Relaxed structures from a DFT study of an adlayer of CH3CH(CH2)CH3 on Al-terminated D023-ZrAl3(110)

They can include metastable forms and reference structures, such as a clean host or a free molecule. Learned potentials proposed many of the starting structures, and made any amorphous part.

A slab (Al66C16H36Zr18), relaxed in rev-vdW-DF2 with the first 48 atoms held:
136
Lattice="12.1265 0 0 -0.2084 12.1247 0 0 0 27.5" pbc="T T F"
Al 6.063 0 6
Al 0.993 1.01 6
Al 8.05 2.021 6
Al 2.979 3.031 6
Al 10.036 4.042 6
Al 4.966 5.052 6
Al -0.104 6.062 6
Al 6.952 7.073 6
Al 1.882 8.083 6
Al 8.938 9.094 6
Al 3.869 10.104 6
Al 10.925 11.114 6
Al 3.529 0.505 7.417
Zr 10.662 1.439 7.417
Zr 5.437 2.602 7.417
Al 0.444 3.537 7.417
Al 7.502 4.546 7.417
Zr 2.508 5.481 7.417
Zr 9.41 6.644 7.417
Al 4.416 7.579 7.417
Al 11.474 8.588 7.417
Zr 6.481 9.523 7.417
Zr 1.256 10.685 7.417
Al 8.389 11.62 7.417
Al 6.063 0 8.834
Al 0.993 1.01 8.834
Al 8.05 2.021 8.834
Al 2.979 3.031 8.834
Al 10.036 4.042 8.834
Al 4.966 5.052 8.834
Al -0.104 6.062 8.834
Al 6.952 7.073 8.834
Al 1.882 8.083 8.834
Al 8.938 9.094 8.834
Al 3.869 10.104 8.834
Al 10.925 11.114 8.834
Zr 3.451 0.581 10.25
Al 10.584 1.516 10.25
Al 5.515 2.525 10.25
Zr 0.522 3.46 10.25
Zr 7.423 4.623 10.25
Al 2.43 5.558 10.25
Al 9.488 6.567 10.25
Zr 4.495 7.502 10.25
Zr 11.396 8.665 10.25
Al 6.403 9.599 10.25
Al 1.334 10.608 10.25
Zr 8.467 11.543 10.25
Al 8.041 2.02 11.557
Al 10.036 4.035 11.579
Al 12.016 6.061 11.579
Al 1.879 8.072 11.581
Al 3.86 10.1 11.554
Al 2.998 3.042 11.666
Al 4.993 5.079 11.742
Al 6.965 7.083 11.667
Al 10.934 11.127 11.664
Al 5.843 12.118 11.7
Al 1.035 1.039 11.755
Al 8.962 9.127 11.754
Zr 10.656 1.441 13.042
Zr 5.449 2.601 13.033
Zr 2.488 5.48 13.028
Zr 9.416 6.628 13.039
Zr 6.451 9.51 13.028
Zr 1.255 10.66 13.028
Al 3.483 0.541 13.377
Al 0.535 3.427 13.421
Al 7.399 4.632 13.405
Al 4.487 7.464 13.399
Al 11.367 8.661 13.409
Al 8.415 11.538 13.4
Al 8.057 2.042 14.186
Al 10.043 4.04 14.221
Al 12.02 6.055 14.221
Al 1.875 8.068 14.225
Al 3.841 10.068 14.185
Al 3.03 3.036 14.415
Al 6.979 7.109 14.427
Al 10.938 11.148 14.418
Al 5.88 12.084 14.579
Al 0.987 0.987 14.777
Al 4.954 5.038 14.771
Al 8.91 9.087 14.776
H 11.573 8.355 16.406
H 7.294 3.792 16.479
C 5.924 0.157 16.589
H 1.05 3.788 16.552
H 5.712 9.506 16.584
H 5.59 1.203 16.726
H 11.075 2.309 16.716
C 9.055 9.506 16.75
H 3.837 11.217 16.744
C 1.454 0.962 16.758
H 2.556 0.987 16.838
C 5.062 5.418 16.76
H 10.848 10.727 16.792
H 8.319 10.317 16.899
H 6.94 0.106 17.032
H 4.027 5.727 17.005
H 5.695 6.294 17.005
H 0.956 12.058 17.05
H 4.963 3.317 17.263
H 8.645 8.624 17.282
C 4.768 11.334 17.344
C 11.386 8.745 17.419
C 10.387 9.901 17.398
C 1.383 3.384 17.526
H 2.486 3.399 17.541
C 6.99 3.964 17.526
C 5.377 9.944 17.54
C 5.487 4.225 17.631
C 0.841 1.971 17.743
C 11.438 1.968 17.701
H 11.032 0.96 17.869
H 7.558 4.835 17.896
H 0.226 9.051 17.851
H 10.988 7.913 18.026
H 4.655 9.249 17.997
H 7.291 3.084 18.116
H 6.258 10.003 18.201
H 1.029 4.078 18.306
H 11.014 2.637 18.467
H 4.091 0.787 18.579
C 4.353 11.924 18.698
H 1.147 1.659 18.763
C 10.181 10.461 18.809
H 9.485 11.314 18.803
C 5.081 4.428 19.096
H 3.996 4.584 19.193
H 3.639 11.267 19.223
H 11.131 10.793 19.258
H 5.238 12.048 19.344
H 5.586 5.315 19.514
H 9.751 9.683 19.461
H 5.359 3.558 19.712

A slab (Al66C20H45Zr18), relaxed in rev-vdW-DF2 with the first 48 atoms held:
149
Lattice="12.1265 0 0 -0.2084 12.1247 0 0 0 27.5" pbc="T T F"
Al 6.063 0 6
Al 0.993 1.01 6
Al 8.05 2.021 6
Al 2.979 3.031 6
Al 10.036 4.042 6
Al 4.966 5.052 6
Al -0.104 6.062 6
Al 6.952 7.073 6
Al 1.882 8.083 6
Al 8.938 9.094 6
Al 3.869 10.104 6
Al 10.925 11.114 6
Al 3.529 0.505 7.417
Zr 10.662 1.439 7.417
Zr 5.437 2.602 7.417
Al 0.444 3.537 7.417
Al 7.502 4.546 7.417
Zr 2.508 5.481 7.417
Zr 9.41 6.644 7.417
Al 4.416 7.579 7.417
Al 11.474 8.588 7.417
Zr 6.481 9.523 7.417
Zr 1.256 10.685 7.417
Al 8.389 11.62 7.417
Al 6.063 0 8.834
Al 0.993 1.01 8.834
Al 8.05 2.021 8.834
Al 2.979 3.031 8.834
Al 10.036 4.042 8.834
Al 4.966 5.052 8.834
Al -0.104 6.062 8.834
Al 6.952 7.073 8.834
Al 1.882 8.083 8.834
Al 8.938 9.094 8.834
Al 3.869 10.104 8.834
Al 10.925 11.114 8.834
Zr 3.451 0.581 10.25
Al 10.584 1.516 10.25
Al 5.515 2.525 10.25
Zr 0.522 3.46 10.25
Zr 7.423 4.623 10.25
Al 2.43 5.558 10.25
Al 9.488 6.567 10.25
Zr 4.495 7.502 10.25
Zr 11.396 8.665 10.25
Al 6.403 9.599 10.25
Al 1.334 10.608 10.25
Zr 8.467 11.543 10.25
Al 3.879 10.105 11.516
Al 8.056 2.028 11.553
Al 10.036 4.051 11.577
Al -0.096 6.065 11.552
Al 6.074 0.01 11.7
Al 0.98 1 11.663
Al 2.955 3.001 11.745
Al 4.946 5.039 11.661
Al 6.912 7.043 11.743
Al 1.901 8.092 11.696
Al 8.924 9.081 11.67
Al 10.891 11.078 11.755
Zr 10.657 1.451 13.038
Zr 5.457 2.618 13.027
Zr 2.492 5.479 13.026
Zr 9.412 6.644 13.04
Zr 6.468 9.525 13.02
Zr 1.276 10.697 13.009
Al 3.486 0.614 13.423
Al 0.545 3.449 13.404
Al 7.411 4.663 13.403
Al 4.462 7.519 13.351
Al 11.435 8.67 13.394
Al 8.446 11.566 13.411
Al 3.866 10.119 14.119
Al 8.05 2.053 14.181
Al 10.026 4.047 14.216
Al 12.014 6.04 14.179
Al 0.972 0.972 14.425
Al 4.91 5.028 14.415
Al 8.901 9.08 14.421
Al 6.029 0.033 14.564
Al 1.844 8.102 14.553
Al 2.99 3.048 14.81
Al 6.955 7.088 14.764
Al 10.977 11.104 14.774
H 0.304 3.801 16.329
H 7.648 4.407 16.525
C 2.22 8.118 16.54
H 3.324 8.191 16.602
H 5.218 9.962 16.626
H 7.167 11.73 16.632
C 6.085 11.944 16.558
H 9.681 0.865 16.719
H 5.297 6.529 16.738
C 6.334 6.917 16.701
H 11.773 7.099 16.723
C 10.993 10.665 16.749
H 3.326 11.636 16.691
H 1.088 1.408 16.798
C 2.796 2.754 16.806
H 1.919 5.997 16.827
H 9.157 6.487 16.83
H 11.188 9.579 16.81
H 6.246 7.98 16.995
H 1.827 9.065 16.955
H 6.139 0.797 17.056
H 3.601 2.039 17.054
H 11.916 11.152 17.128
H 8.895 10.585 17.226
C 0.4 3.376 17.342
H 3.081 3.712 17.286
C 5.288 10.852 17.289
C 1.461 2.28 17.401
C 1.733 6.934 17.39
H 6.162 4.248 17.495
C 7.188 4.654 17.499
C 3.871 11.327 17.601
C 9.818 0.426 17.722
H 11.536 3.009 17.654
C 7.196 6.167 17.731
C 0.233 7.045 17.66
C 9.813 11.037 17.655
C 8.628 6.702 17.775
H 8.643 7.794 17.925
H 0.689 4.196 18.018
H 3.279 10.546 18.101
H 10.706 0.902 18.171
H 11.976 6.195 18.243
H 0.018 7.968 18.225
H 4.13 0.077 18.269
H 8.944 0.694 18.336
H 7.756 4.125 18.28
H 6.985 9.993 18.374
H 3.586 6.727 18.535
H 9.204 6.24 18.593
C 5.982 10.399 18.579
H 6.743 6.348 18.727
C 2.504 6.84 18.713
C 1.604 1.781 18.843
H 2.28 0.919 18.913
H 10.107 9.371 19.046
H 5.398 9.619 19.095
C 9.998 10.466 19.066
H 0.629 1.486 19.264
H 2.167 5.982 19.318
H 2.356 7.754 19.312
H 6.1 11.249 19.272
H 2.013 2.586 19.476
H 10.908 10.884 19.529
H 9.144 10.712 19.717

A slab (Al66C20H45Zr18), relaxed in rev-vdW-DF2 with the first 48 atoms held:
149
Lattice="12.1265 0 0 -0.2084 12.1247 0 0 0 27.5" pbc="T T F"
Al 6.063 0 6
Al 0.993 1.01 6
Al 8.05 2.021 6
Al 2.979 3.031 6
Al 10.036 4.042 6
Al 4.966 5.052 6
Al -0.104 6.062 6
Al 6.952 7.073 6
Al 1.882 8.083 6
Al 8.938 9.094 6
Al 3.869 10.104 6
Al 10.925 11.114 6
Al 3.529 0.505 7.417
Zr 10.662 1.439 7.417
Zr 5.437 2.602 7.417
Al 0.444 3.537 7.417
Al 7.502 4.546 7.417
Zr 2.508 5.481 7.417
Zr 9.41 6.644 7.417
Al 4.416 7.579 7.417
Al 11.474 8.588 7.417
Zr 6.481 9.523 7.417
Zr 1.256 10.685 7.417
Al 8.389 11.62 7.417
Al 6.063 0 8.834
Al 0.993 1.01 8.834
Al 8.05 2.021 8.834
Al 2.979 3.031 8.834
Al 10.036 4.042 8.834
Al 4.966 5.052 8.834
Al -0.104 6.062 8.834
Al 6.952 7.073 8.834
Al 1.882 8.083 8.834
Al 8.938 9.094 8.834
Al 3.869 10.104 8.834
Al 10.925 11.114 8.834
Zr 3.451 0.581 10.25
Al 10.584 1.516 10.25
Al 5.515 2.525 10.25
Zr 0.522 3.46 10.25
Zr 7.423 4.623 10.25
Al 2.43 5.558 10.25
Al 9.488 6.567 10.25
Zr 4.495 7.502 10.25
Zr 11.396 8.665 10.25
Al 6.403 9.599 10.25
Al 1.334 10.608 10.25
Zr 8.467 11.543 10.25
Al 3.879 10.106 11.525
Al 8.06 2.026 11.551
Al 10.039 4.051 11.578
Al -0.093 6.064 11.554
Al 6.079 0.012 11.698
Al 0.982 0.996 11.658
Al 2.957 2.999 11.749
Al 4.949 5.039 11.661
Al 6.914 7.044 11.744
Al 1.899 8.093 11.697
Al 8.925 9.081 11.671
Al 10.886 11.082 11.757
Zr 10.661 1.462 13.024
Zr 5.466 2.62 13.029
Zr 2.496 5.481 13.026
Zr 9.417 6.64 13.035
Zr 6.469 9.529 13.018
Zr 1.268 10.696 13.026
Al 3.503 0.601 13.407
Al 0.554 3.45 13.405
Al 7.417 4.667 13.407
Al 4.455 7.527 13.351
Al 11.424 8.669 13.427
Al 8.442 11.577 13.352
Al 3.871 10.117 14.138
Al 8.072 2.062 14.181
Al 10.038 4.048 14.22
Al 12.019 6.032 14.183
Al 0.983 0.969 14.408
Al 4.913 5.039 14.418
Al 8.894 9.081 14.425
Al 6.05 0.011 14.554
Al 1.841 8.09 14.562
Al 6.949 7.107 14.737
Al 3.029 3.031 14.782
Al 10.955 11.108 14.765
C 6.254 12.106 16.533
H 8.931 5.686 16.612
H 11.583 7.396 16.595
C 2.143 8.15 16.558
H 7.361 12.087 16.563
C 2.563 2.75 16.731
C 6.356 6.833 16.662
H 3.242 8.053 16.663
C 10.43 11.125 16.719
H 3.641 11.199 16.672
H 9.35 11.354 16.734
H 1.473 2.926 16.821
H 5.801 5.885 16.82
H 5.618 7.638 16.84
H 5.299 3.239 16.936
H 1.895 9.173 16.895
H 5.87 10.007 16.869
H 6.166 0.955 16.963
H 11.518 0.968 16.959
H 2.73 1.691 17.005
H 1.046 11.394 17.037
H 1.598 6.119 17.061
H 10.543 10.122 17.172
H 3.27 4.697 17.372
C 5.699 10.967 17.4
C 1.453 7.135 17.48
H 8.068 7.826 17.534
C 11.4 0.041 17.564
C 8.429 5.706 17.594
C -0.051 7.394 17.584
C 4.197 11.127 17.627
C 3.3 3.652 17.742
H 7.872 4.759 17.706
C 7.48 6.9 17.712
C 4.765 3.248 17.902
C 0.461 11.663 17.933
H 11.886 8.38 18.04
H 11.577 6.632 18.204
H 3.776 10.283 18.195
H 3.988 12.054 18.187
H 4.838 2.234 18.328
H 9.209 5.734 18.371
H 1.237 0.298 18.493
H 9.624 0.84 18.558
H 5.298 3.934 18.579
H 7.505 10.683 18.603
H 0.388 10.76 18.563
C 6.434 10.894 18.745
C 10.61 0.426 18.82
H 3.159 6.916 18.834
C 2.088 7.169 18.877
H 1.547 3.945 19.019
C 2.595 3.616 19.103
C 6.894 6.98 19.127
H 6.199 7.826 19.224
H 1.999 8.18 19.308
H 6.349 11.854 19.28
H 11.151 1.178 19.416
H 6.337 6.058 19.361
H 6.013 10.109 19.394
H 2.593 2.587 19.501
H 10.236 11.666 19.457
H 1.597 6.464 19.566
H 3.099 4.263 19.838
H 7.687 7.097 19.883

A slab (Al66C20H45Zr18), relaxed in rev-vdW-DF2 with the first 48 atoms held:
149
Lattice="12.1265 0 0 -0.2084 12.1247 0 0 0 27.5" pbc="T T F"
Al 6.063 0 6
Al 0.993 1.01 6
Al 8.05 2.021 6
Al 2.979 3.031 6
Al 10.036 4.042 6
Al 4.966 5.052 6
Al -0.104 6.062 6
Al 6.952 7.073 6
Al 1.882 8.083 6
Al 8.938 9.094 6
Al 3.869 10.104 6
Al 10.925 11.114 6
Al 3.529 0.505 7.417
Zr 10.662 1.439 7.417
Zr 5.437 2.602 7.417
Al 0.444 3.537 7.417
Al 7.502 4.546 7.417
Zr 2.508 5.481 7.417
Zr 9.41 6.644 7.417
Al 4.416 7.579 7.417
Al 11.474 8.588 7.417
Zr 6.481 9.523 7.417
Zr 1.256 10.685 7.417
Al 8.389 11.62 7.417
Al 6.063 0 8.834
Al 0.993 1.01 8.834
Al 8.05 2.021 8.834
Al 2.979 3.031 8.834
Al 10.036 4.042 8.834
Al 4.966 5.052 8.834
Al -0.104 6.062 8.834
Al 6.952 7.073 8.834
Al 1.882 8.083 8.834
Al 8.938 9.094 8.834
Al 3.869 10.104 8.834
Al 10.925 11.114 8.834
Zr 3.451 0.581 10.25
Al 10.584 1.516 10.25
Al 5.515 2.525 10.25
Zr 0.522 3.46 10.25
Zr 7.423 4.623 10.25
Al 2.43 5.558 10.25
Al 9.488 6.567 10.25
Zr 4.495 7.502 10.25
Zr 11.396 8.665 10.25
Al 6.403 9.599 10.25
Al 1.334 10.608 10.25
Zr 8.467 11.543 10.25
Al 3.879 10.105 11.516
Al 8.057 2.028 11.554
Al 10.036 4.051 11.577
Al -0.096 6.065 11.552
Al 6.074 0.011 11.7
Al 0.98 1 11.664
Al 2.955 3.001 11.745
Al 4.947 5.039 11.661
Al 6.913 7.044 11.743
Al 1.901 8.092 11.696
Al 8.923 9.081 11.669
Al 10.891 11.078 11.756
Zr 10.657 1.451 13.039
Zr 5.457 2.619 13.028
Zr 2.494 5.479 13.026
Zr 9.413 6.644 13.04
Zr 6.468 9.525 13.019
Zr 1.277 10.696 13.009
Al 3.487 0.613 13.423
Al 0.545 3.449 13.405
Al 7.411 4.664 13.403
Al 4.463 7.519 13.352
Al 11.436 8.669 13.393
Al 8.446 11.567 13.411
Al 3.866 10.119 14.119
Al 8.051 2.054 14.182
Al 10.028 4.047 14.217
Al 12.016 6.039 14.178
Al 0.972 0.972 14.425
Al 4.911 5.029 14.418
Al 8.903 9.081 14.419
Al 6.03 0.033 14.564
Al 1.844 8.101 14.554
Al 2.989 3.048 14.81
Al 6.959 7.09 14.762
Al 10.978 11.102 14.773
H 0.31 3.806 16.338
H 7.643 4.406 16.525
C 2.216 8.12 16.542
H 3.32 8.199 16.606
H 5.223 9.957 16.623
H 7.169 11.729 16.63
C 6.087 11.941 16.558
H 9.678 0.856 16.72
H 5.295 6.539 16.736
C 6.335 6.921 16.699
H 11.772 7.099 16.727
C 10.996 10.658 16.748
H 3.328 11.628 16.696
H 1.083 1.409 16.797
C 2.799 2.746 16.806
H 1.92 5.999 16.829
H 9.155 6.484 16.828
H 11.191 9.572 16.805
H 3.6 2.025 17.048
H 6.25 7.985 16.992
H 1.819 9.068 16.954
H 6.14 0.792 17.058
H 11.92 11.143 17.127
H 8.898 10.576 17.228
C 0.407 3.379 17.349
H 3.09 3.7 17.29
C 5.293 10.846 17.289
C 1.462 2.276 17.402
C 1.732 6.937 17.392
H 6.152 4.254 17.488
C 7.18 4.656 17.496
C 3.876 11.319 17.604
C 9.82 0.418 17.722
H 11.542 3.016 17.663
C 7.193 6.168 17.728
C 0.232 7.045 17.664
C 9.817 11.028 17.655
C 8.627 6.698 17.774
H 8.647 7.79 17.928
H 0.701 4.195 18.026
H 3.287 10.536 18.105
H 10.709 0.895 18.168
H 11.977 6.192 18.244
H 0.015 7.966 18.23
H 4.135 0.068 18.274
H 8.948 0.684 18.339
H 7.743 4.124 18.28
H 6.994 9.988 18.368
H 3.586 6.731 18.535
H 9.201 6.231 18.59
C 5.991 10.391 18.576
H 6.74 6.351 18.725
C 2.505 6.844 18.714
C 1.606 1.771 18.842
H 2.276 0.904 18.905
H 10.118 9.363 19.045
H 5.409 9.608 19.091
C 10.005 10.458 19.066
H 0.63 1.48 19.265
H 2.169 5.988 19.322
H 2.358 7.76 19.312
H 6.108 11.239 19.271
H 2.022 2.57 19.477
H 10.915 10.879 19.527
H 9.151 10.702 19.718

A slab (Al66C20H45Zr18), relaxed in rev-vdW-DF2 with the first 48 atoms held:
149
Lattice="12.1265 0 0 -0.2084 12.1247 0 0 0 27.5" pbc="T T F"
Al 6.063 0 6
Al 0.993 1.01 6
Al 8.05 2.021 6
Al 2.979 3.031 6
Al 10.036 4.042 6
Al 4.966 5.052 6
Al -0.104 6.062 6
Al 6.952 7.073 6
Al 1.882 8.083 6
Al 8.938 9.094 6
Al 3.869 10.104 6
Al 10.925 11.114 6
Al 3.529 0.505 7.417
Zr 10.662 1.439 7.417
Zr 5.437 2.602 7.417
Al 0.444 3.537 7.417
Al 7.502 4.546 7.417
Zr 2.508 5.481 7.417
Zr 9.41 6.644 7.417
Al 4.416 7.579 7.417
Al 11.474 8.588 7.417
Zr 6.481 9.523 7.417
Zr 1.256 10.685 7.417
Al 8.389 11.62 7.417
Al 6.063 0 8.834
Al 0.993 1.01 8.834
Al 8.05 2.021 8.834
Al 2.979 3.031 8.834
Al 10.036 4.042 8.834
Al 4.966 5.052 8.834
Al -0.104 6.062 8.834
Al 6.952 7.073 8.834
Al 1.882 8.083 8.834
Al 8.938 9.094 8.834
Al 3.869 10.104 8.834
Al 10.925 11.114 8.834
Zr 3.451 0.581 10.25
Al 10.584 1.516 10.25
Al 5.515 2.525 10.25
Zr 0.522 3.46 10.25
Zr 7.423 4.623 10.25
Al 2.43 5.558 10.25
Al 9.488 6.567 10.25
Zr 4.495 7.502 10.25
Zr 11.396 8.665 10.25
Al 6.403 9.599 10.25
Al 1.334 10.608 10.25
Zr 8.467 11.543 10.25
Al 8.056 2.023 11.525
Al -0.093 6.062 11.52
Al 3.871 10.104 11.521
Al 6.08 0.009 11.698
Al 0.976 0.996 11.656
Al 2.953 3.003 11.747
Al 10.053 4.045 11.693
Al 4.968 5.058 11.701
Al 6.936 7.052 11.711
Al 1.883 8.089 11.699
Al 8.927 9.084 11.666
Al 10.89 11.084 11.742
Zr 10.651 1.433 13.016
Zr 5.453 2.627 13.03
Zr 2.507 5.477 13.028
Zr 9.43 6.644 13.021
Zr 6.454 9.519 13.015
Zr 1.258 10.7 13.022
Al 3.483 0.606 13.402
Al 0.494 3.477 13.358
Al 7.487 4.607 13.412
Al 4.422 7.541 13.385
Al 11.415 8.691 13.439
Al 8.442 11.548 13.364
Al 8.05 2.025 14.142
Al -0.088 6.072 14.128
Al 3.849 10.125 14.129
Al 0.951 0.99 14.399
Al 8.877 9.055 14.436
Al 4.986 5.096 14.496
Al 6.931 7.064 14.509
Al 6.03 0.024 14.557
Al 10.022 4.049 14.563
Al 1.855 8.088 14.57
Al 3.028 3.046 14.761
Al 10.942 11.114 14.789
H 7.332 11.868 16.545
C 6.229 11.954 16.53
H 7.783 2.809 16.601
H 11.066 3.006 16.624
C 10.461 3.93 16.554
H 11.556 7.435 16.617
C 2.144 8.1 16.568
C 2.52 2.709 16.691
H 7.97 5.3 16.71
H 3.242 7.965 16.665
H 5.649 9.872 16.666
H 3.553 11.277 16.727
H 1.427 2.864 16.776
H 11.154 4.765 16.765
C 10.45 11.009 16.752
H 9.367 11.226 16.808
H 2.706 1.646 16.937
H 5.237 3.266 16.912
H 1.931 9.121 16.93
H 1.061 11.463 16.894
H 6.199 0.779 17.042
H 1.527 6.075 17.019
H 10.574 9.972 17.117
H 11.398 0.861 17.23
C 5.609 10.781 17.303
H 9.018 1.757 17.353
H 3.168 4.648 17.404
C 8.446 2.689 17.482
C 1.427 7.085 17.469
C 9.362 3.902 17.626
C -0.064 7.399 17.599
C 4.146 11.066 17.637
C 3.23 3.593 17.737
C 8.54 5.193 17.651
C 11.207 11.973 17.687
H 9.18 6.083 17.754
C 4.708 3.231 17.88
C 0.541 11.561 17.863
H 11.919 8.383 18.074
H 11.546 6.648 18.218
H 3.672 10.22 18.157
H 4.816 2.206 18.274
H 7.444 10.21 18.346
H 4.067 11.956 18.285
H 7.784 2.567 18.354
H 0.606 10.583 18.368
H 1.304 0.168 18.472
H 7.815 5.191 18.481
H 9.867 3.811 18.611
H 5.224 3.916 18.571
C 6.4 10.473 18.58
H 3.134 6.769 18.801
C 2.071 7.051 18.861
H 9.679 0.252 18.963
H 1.466 3.783 19.016
C 2.523 3.481 19.093
H 5.952 9.633 19.137
C 10.522 12.067 19.056
H 6.417 11.351 19.247
H 2.015 8.049 19.328
H 2.55 2.438 19.449
H 1.564 6.336 19.527
H 10.538 11.085 19.557
H 11.245 0.665 19.71
H 3.007 4.112 19.855

A slab (Al66C24H54Zr18), relaxed in rev-vdW-DF2 with the first 48 atoms held:
162
Lattice="12.1265 0 0 -0.2084 12.1247 0 0 0 27.5" pbc="T T F"
Al 6.063 0 6
Al 0.993 1.01 6
Al 8.05 2.021 6
Al 2.979 3.031 6
Al 10.036 4.042 6
Al 4.966 5.052 6
Al -0.104 6.062 6
Al 6.952 7.073 6
Al 1.882 8.083 6
Al 8.938 9.094 6
Al 3.869 10.104 6
Al 10.925 11.114 6
Al 3.529 0.505 7.417
Zr 10.662 1.439 7.417
Zr 5.437 2.602 7.417
Al 0.444 3.537 7.417
Al 7.502 4.546 7.417
Zr 2.508 5.481 7.417
Zr 9.41 6.644 7.417
Al 4.416 7.579 7.417
Al 11.474 8.588 7.417
Zr 6.481 9.523 7.417
Zr 1.256 10.685 7.417
Al 8.389 11.62 7.417
Al 6.063 0 8.834
Al 0.993 1.01 8.834
Al 8.05 2.021 8.834
Al 2.979 3.031 8.834
Al 10.036 4.042 8.834
Al 4.966 5.052 8.834
Al -0.104 6.062 8.834
Al 6.952 7.073 8.834
Al 1.882 8.083 8.834
Al 8.938 9.094 8.834
Al 3.869 10.104 8.834
Al 10.925 11.114 8.834
Zr 3.451 0.581 10.25
Al 10.584 1.516 10.25
Al 5.515 2.525 10.25
Zr 0.522 3.46 10.25
Zr 7.423 4.623 10.25
Al 2.43 5.558 10.25
Al 9.488 6.567 10.25
Zr 4.495 7.502 10.25
Zr 11.396 8.665 10.25
Al 6.403 9.599 10.25
Al 1.334 10.608 10.25
Zr 8.467 11.543 10.25
Al 8.062 2.024 11.522
Al -0.092 6.066 11.522
Al 3.881 10.107 11.522
Al 6.079 0.012 11.696
Al 0.975 0.996 11.658
Al 2.944 2.998 11.75
Al 10.052 4.054 11.696
Al 4.948 5.038 11.658
Al 6.917 7.04 11.75
Al 1.898 8.095 11.696
Al 8.921 9.079 11.658
Al 10.889 11.081 11.75
Zr 10.651 1.442 13.021
Zr 5.453 2.619 13.02
Zr 2.497 5.484 13.021
Zr 9.426 6.66 13.02
Zr 6.47 9.525 13.021
Zr 1.272 10.702 13.02
Al 3.484 0.608 13.41
Al 0.494 3.481 13.36
Al 7.456 4.65 13.41
Al 4.467 7.522 13.36
Al 11.429 8.691 13.41
Al 8.44 11.564 13.36
Al 8.056 2.035 14.131
Al -0.098 6.076 14.131
Al 3.874 10.118 14.132
Al 0.952 0.992 14.407
Al 4.925 5.034 14.408
Al 8.898 9.076 14.408
Al 6.034 0.014 14.551
Al 10.007 4.055 14.551
Al 1.853 8.097 14.551
Al 3.014 3.042 14.768
Al 6.987 7.084 14.768
Al 10.96 11.125 14.769
C 6.374 0.059 16.542
C 10.347 4.1 16.542
C 2.194 8.139 16.542
H 7.679 3.318 16.596
H 11.449 4.013 16.628
H 11.65 7.364 16.595
H 3.296 8.048 16.628
H 3.497 11.401 16.595
H 7.268 12.097 16.629
C 2.475 2.765 16.702
C 6.449 6.81 16.703
C 10.423 10.853 16.704
H 1.384 2.948 16.76
H 5.359 6.993 16.761
H 9.333 11.039 16.762
H 6.124 1.076 16.893
H 5.191 3.324 16.927
H 10.098 5.117 16.893
H 9.166 7.366 16.928
H 1.948 9.156 16.895
H 1.015 11.404 16.926
H 2.626 1.707 16.984
H 9.831 2.058 17.021
H 6.6 5.752 16.986
H 1.673 6.098 17.019
H 10.571 9.794 16.987
H 5.65 10.142 17.021
H 11.286 0.676 17.379
H 3.122 4.714 17.38
H 7.099 8.759 17.378
C 9.681 3.065 17.46
C 1.524 7.105 17.459
C 5.499 11.148 17.46
C 8.176 3.294 17.583
C 0.021 7.337 17.582
C 3.994 11.376 17.583
C 3.183 3.668 17.735
C 7.158 7.713 17.734
C 11.135 11.754 17.735
C 4.661 3.321 17.895
C 8.636 7.365 17.895
C 0.486 11.403 17.894
H 3.994 0.217 18.072
H 7.969 4.26 18.072
H 11.942 8.303 18.072
H 7.697 2.502 18.179
H 11.665 6.546 18.177
H 3.515 10.584 18.178
H 4.782 2.317 18.333
H 8.755 6.36 18.334
H 0.604 10.399 18.332
H 5.168 4.04 18.559
H 9.143 8.083 18.559
H 0.995 12.12 18.558
H 11.393 2.816 18.801
H 3.236 6.851 18.799
H 7.211 10.901 18.801
C 10.326 3.083 18.852
C 2.169 7.12 18.85
C 6.144 11.167 18.851
H 1.425 3.913 19.015
H 5.4 7.962 19.013
H 9.378 12.006 19.016
C 2.472 3.583 19.091
C 6.447 7.631 19.09
C 10.425 11.674 19.091
H 6.279 0.053 19.289
H 10.253 4.094 19.289
H 2.098 8.13 19.289
H 9.829 2.382 19.54
H 2.472 2.542 19.454
H 1.672 6.418 19.537
H 6.446 6.59 19.455
H 5.648 10.465 19.539
H 10.423 10.632 19.456
H 11.137 0.172 19.848
H 2.973 4.206 19.848
H 6.948 8.255 19.847
